Calculated properties

When cubic strontium fluoride in Fm3̄m, #225 (C1 (fluorite) structure, fully relaxed tensile deformation in the [110] direction) is calculated with DFT (r2SCAN), the energy relative to the unstrained structure at 1% tensile strain is 0.4 meV/atom, the energy relative to the unstrained structure at 2.5% tensile strain is 2.7 meV/atom, the energy relative to the unstrained structure at 5% tensile strain is 10.6 meV/atom, the energy relative to the unstrained structure at 7.5% tensile strain is 23.1 meV/atom, the energy relative to the unstrained structure at 10% tensile strain is 39.6 meV/atom and the energy relative to the unstrained structure at 12.5% tensile strain is 59.4 meV/atom.
When oxygen vacancy in 4:1:1 amorphous In-Sn-Zn oxide (In:Sn:Zn cation ratio) is calculated with HSE06 (relaxed in HSE06) (remark: a learned potential made the glass; probably too shallow; leaves out levels buried in the valence band; some of its traps are shallow in r2SCAN, and may ionise in a larger cell), the σ(occupied KS defect level) over sites, q = 0 is 0.30 eV.
When an Ir-on-Zn substitution (IrZn) in wurtzite zinc oxide in P6₃mc, #186 (overall spin moment 1 μB when the defect charge is +2, 2 μB when it is +1) is calculated with HISS (remark: the carrier changes its orbital on the way; such barriers missed their lab check, and real ones can be far lower), the classical electron trapping barrier from configuration-coordinate potential energy curves, defect charge +2 before capture is 0.04 eV, the ΔEb for e⁻ capture (Marcus), initial charge state +2 is 0.05 eV and the Marcus barrier for hole capture in charge state +1 is 0.09 eV.
When Ti in place of Ga at the 180° domain wall on (21-30) in wurtzite GaN (an IDB* with a kink every 2½ cells, whose step moves those kinks, charge +1, one defect per 87 Å² of wall) is calculated with LDA on r2SCAN+rVV10 geometries (remark: not checked against measurements; uncorrected for its images' field, which can attract the wall), the migration barrier for the domain-wall step through the defect, easier direction is 0.875 eV, the activation energy of the single wall step that crosses the defect, taken in the harder direction is 0.878 eV, the overall activation energy for the domain wall to cross the defect, easier direction is 1.355 eV and the highest overall energy barrier for domain-wall motion past the defect in the harder direction is 1.355 eV.
We ran G0W0@ωB97X-D3(BJ)//ωB97X-D3(BJ) on gaseous Ru(CO)2(tBu-dad) (name: dicarbonyl(1,4-di-tert-butyl-1,4-diazabutadiene)ruthenium) (remark: not checked against measurements; a ground state's spin is unsure) and found that its binding energy of occupied level 13, counted from the highest, with levels of like energy grouped is 12.0 eV, its binding energy of occupied level 14, counted from the highest, with levels of like energy grouped is 12.3 eV, its binding energy of occupied level 15, counted from the highest, with levels of like energy grouped is 13.0 eV, its binding energy of occupied level 16, counted from the highest, with levels of like energy grouped is 13.1 eV, its binding energy of occupied level 17, counted from the highest, with levels of like energy grouped is 13.7 eV and its binding energy of occupied level 18, counted from the highest, with levels of like energy grouped is 13.9 eV.
We ran PBEsol on HSE06 geometries on an Y-on-Zr substitution next to an O vacancy defect (YZr–VO) in ordered Hf₀.₅Zr₀.₅O₂ in Pc, #7 (polar orthorhombic phase, Hf and Zr in alternate (001) planes, charge 0, spin 1/2, on the O site with 1 Hf and 2 Zr at a mean 2.11 Å, about C1 symmetry, nucleus: Hf with 6 O at 2.03 to 2.20 Å, with the most spin) and found that its spin-up minus spin-down electron count in the atom's Voronoi cell is 0.224 electrons.
When a P-on-O substitution (PO) in baddeleyite-type hafnium oxide (3-fold O site, q = +1, relaxed to an off-site P_i–V_O-like geometry) is calculated with DFT-PBEsol, the shortest P–O distance among the neighbors of P and of its initial site is 1.79 angstrom, the k_stretch(P–O) for the O closest to P among those adjacent to it or to its initial site is 9.6 eV/Å², the P–Hf distance for the 2 nearest Hf atoms among the neighbors of P and of its initial site is 2.47 angstrom, the longitudinal force constant between P and each of the 2 nearest Hf atoms neighboring it or its starting site is 9.6 eV/Å², the interatomic distance from P to its 3rd nearest Hf among the neighbours of P and of its original site is 2.53 angstrom and the P–Hf stretching force constant for the 3rd nearest Hf among the neighbors of P and of its initial site is 6.9 eV/Å².
We ran r2SCAN+rVV10 on the band of the twist of NH2 bonded to Hf and Si (mixed with the rock of NH2 bonded to Hf and Si; one mode per cell) at the reacting site before the step N-Hf(NH2)(NEtMe)2* + NH3 → N-Hf(NH2)2(NEtMe)* + HNEtMe (earlier: Hf(NEtMe)4 binds at N-H and loses NEtMe as HNEtMe, then NH3 replaces the grafted group's NEtMe with NH2, releasing HNEtMe) on (0001) face of beta-Si₃N₄ carrying 6.0 NH₂ sites and 6.0 NH sites per nm² (supercell cross-section 1.5 nm²) (remark: not checked against measurements) and found that its IR intensity per cell from the dynamic dipole normal to the surface is 0.1 km/mol.
We ran LAK on r2SCAN geometries on an O atom (neighbours Ga at 1.79 Å (which has 4 O), Zn at 1.94 Å (4 O), In at 2.23 Å (4 O); 3.48 Å from the defect) at an O vacancy holding one H (charge -1; as H on metal; the missing O was bonded to 2 In, 1 Ga and 1 Zn; nearest metals Ga at 1.8 Å, In at 2.1 Å, In at 2.2 Å, Zn at 2.2 Å and In at 3.5 Å) in amorphous phase of In-Ga-Zn-O with 5:1:3 cation stoichiometry (remark: such values missed their lab check; a learned potential made the glass; it may ionize in a larger cell; metals trap two of the electrons, and in HSE06 such forms are almost never as stable as charge +1) and found that its nuclear quadrupole coupling constant C_Q of ¹⁷O is 4.35 MHz and its electric-field-gradient (EFG) asymmetry η is 0.73.
We ran PBE0-D3(BJ)/SMD//B3LYP-D4 with no outer waters on the aqueous conversion of [Sn(NH2OH)2(H2O)2]²⁺ (distorted seesaw, singlet, ligand bound by 2 O on N, protonated at amine N ×2) to [Sn(NH2OH)2(H2O)]²⁺ (trigonal pyramidal, singlet, ligand bound by 2 O on N, protonated at amine N ×2) (balanced by liquid water; ligand, in any protonation state: hydroxylamine) (remark: not checked against measurements) and found that its standard Gibbs free energy change at 25 °C is 2.6 kJ mol⁻¹.
When the gas-phase protolysis SiH(N(CH3)2)3 + PH3 → CH3N(CH3)SiH(PH2)N(CH3)CH3 + HN(CH3)2 is calculated with transition-state theory with Eckart tunneling on PW6B95-D3(BJ)//ωB97X-D3(BJ) (remark: the same calculation in ωB97M-V missed its lab check on rates), the log₁₀[k∞(100 °C)/(cm³ molec⁻¹ s⁻¹)] is -33.6, the log₁₀[k∞(200 °C)/(cm³ molec⁻¹ s⁻¹)] is -29.4, the log₁₀[k∞(300 °C)/(cm³ molec⁻¹ s⁻¹)] is -26.6 and the log₁₀[k∞(400 °C)/(cm³ molec⁻¹ s⁻¹)] is -24.6.
We ran RPBE//rev-vdW-DF2 on splitting of SiClCH₃* into CH₃* + SiCl* on the mixed silicon/titanium-terminated Ti₅Si₃(0001) surface (remark: the program warned about an electronic state) and found that its transition-state energy relative to the adsorbed reactant is 1.36 eV.
We ran LAK on r2SCAN geometries on a Zn atom (bonded to 3 O and 1 H; to 4 O without the defect; 1.90 Å from the defect) at an O vacancy holding one H (charge +1; as H on metal; the missing O was bonded to 1 Ga and 2 Zn; nearest metals Ga at 1.7 Å, Zn at 2.0 Å, Zn at 2.2 Å, Zn at 2.9 Å and Zn at 3.8 Å) in amorphous Ga-Zn oxide (Ga:Zn = 1:1) (remark: such values missed their lab check; a learned potential made the glass) and found that its ⁶⁷Zn NMR quadrupolar coupling parameter C_Q is -27.4 MHz.
We ran DFT (r2SCAN) on a N-on-S substitution next to a Nb-on-W substitution (NS–NbW) in 2H-tungsten disulfide in P6₃/mmc, #194 (2H polytype, at the measured lattice, charge 0, Cs symmetry, local vibrational mode: the 4th highest of 5, mostly of atoms other than the defect's N, in a phonon gap) (remark: its lab check passed, but had no case like this) and found that its isotopic shift in harmonic frequency on replacing the defect's ¹⁴N with ¹⁵N is -0.2 cm^-1.
We ran r2SCAN+rVV10 + transition-state theory with a kT/h prefactor on the Si_2O≡Si• center near the interface in model 2 of HfO₂/SiO₂ on Si(001) (0.5 Å into the Si from interface 1, the upper (001) face of Si against SiO2, total charge 0, reaction: Si• + H2O → Si-OH + H) (remark: one path at one site in one model; the released atom ends up bonded, not free; not checked against measurements) and found that its base-10 logarithm of the zero-point-corrected forward rate in s⁻¹ at 125 °C is 10.8, its base-10 logarithm of the zero-point-corrected forward rate in s⁻¹ at 400 °C is 11.9, its log10 k_−1 (k_−1 in s⁻¹, reverse step, ZPE-corrected) at 125 °C is -11.6 and its log10 k_−1 (k_−1 in s⁻¹, reverse step, ZPE-corrected) at 400 °C is -1.4.
We ran r2SCAN+rVV10 on HfO₂, tetragonal, S.G. P42/nmc, cation sites 6.25% Mg and 12.5% Nb (stress-free, Hf₂₆Nb₄Mg₂O₆₄ SQS supercell, one configuration) (remark: the tetragonal cell is distorted, and is tetragonal only on average) and found that its mean Bader charge on Nb atoms is 2.87 e, its mean Bader charge on Hf atoms is 2.73 e, its mean Bader charge on Mg atoms is 1.77 e and its mean Bader charge on O atoms is -1.35 e.